Computed values

B2AsP (P-4m2), 4 + 4 superlattice / mBJ / electron effective mass: 0.37 m0
Sc4Ir2CoNi (R-3m), 2 + 2 superlattice / PBEsol / electronic DOS in a window of about ±0.4 eV centered on the Fermi energy: 0.503 states/eV per atom
Ba₂Sr₂SeSTe₂ (Pm), superlattice with a 2 + 2 repeat / HSE06 / theoretical Eg: 2.39 eV
Ti₂NbMo₃ (C2/m) / r²SCAN / calculated density: 8.115 g/cm³ / average nearest-neighbor distance: 2.700 Å / lattice constant a: 10.11 Å / b lattice parameter: 3.178 Å / unit-cell parameter c: 6.460 Å / angle β between the conventional lattice vectors a and c: 110.1 deg
Tl₂K₂SeS (P2₁/c), superlattice with a 2 + 2 repeat / HSE06 / theoretical Eg: 1.83 eV
Ti4Mn3Rh (P4/mmm) / r²SCAN (remark: doubtful: two programs disagree under PBEsol) / optical constant n at 589 nm: 4.664 / imaginary part of the refractive index at 589 nm: 3.266
GdLuO3 (P3m1), 1 + 1 superlattice / MACE-MPA-0 (machine-learned potential) / V/N: 13.5 Å³/atom
Co₂Ni₂In₂BiSb (Pm), superlattice with a 2 + 2 repeat / vdW-DF-C09 / E_f: 0.10 eV/atom
TiAl₂ (Cmmm) / rev-vdW-DF2 (remark: doubtful: it includes the strain energy of another functional's geometry) / E_f: -0.43 eV/atom
Sr2Li2BiSbTe6 (Pm), 1 + 1 superlattice / PET-OMAD-S (machine-learned potential) / ΘD (elastic): 174.1 K
Sb2S2Te, sheet, two layers, parallel, S over S / HSE12s / theoretical direct gap Eg,dir: 1.499 eV
Y4AgAuMg2 (P4/mmm), 1 + 1 superlattice / MS-PBEl (remark: doubtful: it includes the strain energy of another functional's geometry) / E_f: -0.34 eV/atom
CrTi₂HfC₄ (Cm) / PBEsol / total magnetic moment per atom: 0.11 μB per atom
BaSrGaNbO₆ (R-3m), superlattice with a 2 + 2 repeat / PBEsol / theoretical Eg: 3.34 eV
ScAgCuIn (F-43m) / HSE12 / electronic DOS in a window of about ±0.4 eV centered on the Fermi energy: 0.267 states/eV per atom / G_VRH: 39.00 GPa / Hill-averaged Young's modulus: 103.0 GPa / elastic stiffness c11: 117.3 GPa / elastic stiffness c12: 84.84 GPa / elastic stiffness c44: 69.13 GPa
NiO₂ (nickel dioxide), nanosheet, bilayer, 180° twist, O on top of Ni / rVV10 / ionisation energy: 8.13 eV
Y2ZnMg (P4/mmm) / r²SCAN / calculated density: 4.422 g/cm³ / average nearest-neighbor distance: 3.145 Å / lattice constant a: 3.638 Å / unit-cell parameter c: 7.588 Å / average bond length from Mg to its 8 closest atoms: 3.310 Å
Mg₂Sn₂SbPAs₂ (P1), superlattice with a 2 + 2 repeat / PBEsol / directionally averaged hole effective mass (harmonic mean): 0.121 m0
KRbGd₂Se₂S₂ (P2/m), superlattice with a 1 + 1 repeat / r²SCAN / largest local spin magnetic moment μ_spin: 6.769 μ_B
TiGeO4 (P-421m), 2 + 2 superlattice / r²SCAN (remark: doubtful: two programs disagree under PBEsol) / optical constant n at 589 nm: 2.506 / imaginary part of the refractive index at 193 nm: 0.829
epsilon-tantalum nitride (P-62m) / PBEsol / E_f: -1.36 eV/atom; vs experiment: TaN (phase not stated): formation enthalpy -58.2 kcal/mol, or -1.26 eV/atom (298 K)
RbKO₂ (C2/m), superlattice with a 2 + 2 repeat / HSE06 / theoretical Eg: 3.81 eV
Ba₂PtCu (R3m) / PBEsol / V/N: 34.9 Å³/atom
Nb2V2CrMoAl2 (Pm), 1 + 1 superlattice / v2-sregTM / spin polarization near the Fermi level: -14.14 % / largest local spin magnetic moment μ_spin: 1.288 μ_B